Calculated properties

RPBE//rev-vdW-DF2 gives the CHCCH/Ir(111) adsorption system (remark: the same calculation in rev-vdW-DF2 missed its lab check) a formation energy (against CH4(g) and H2(g)) of 4.12 eV.
PBEsol on rescaled r2SCAN geometries gives a free-standing wire, 0.44 nm across and running along [100], of NbAs (#109) (NbAs2 per period, 3 atoms in total) a density of states at the Fermi level of 0.710 states/(eV atom).